formula & symmetry & system & functional & lowest zone-center optical phonon frequency (negative if imaginary) [cm⁻¹] \\
\hline
ordered W₀.₅Mo₀.₅O₃ & Imma, No. 74 & - & PET-OMAD-S (machine-learned potential) & -234.3 \\
SrAl2PbO6 & P4/mmm & - & MACE-MPA-0 (machine-learned potential) & -69.88 \\
Cu₂GaScO₄ & P3̄m1, No. 164 & - & MACE-MPA-0 (machine-learned potential) & 51.17 \\
Pb₂LaNbO₆ & C2/m, No. 12 & - & MACE-MPA-0 (machine-learned potential) & -58.32 \\
ordered Si₀.₅Ge₀.₅ & P3m1, No. 156 & at 3 GPa & AM05 & 60.75 \\
Al₂NP & Cm, No. 8 & - & PBEsol+D3 & 104.0 \\
CuPt-ordered In₀.₅Ga₀.₅As & R3m, No. 160 & +4.5% biaxial strain in the (0001) plane, other dimensions held & DFT-PBEsol & 50.66 \\
h-boron nitride & P6₃/mmc, No. 194 & at 1 GPa & rev-vdW-DF2 & 41.06 \\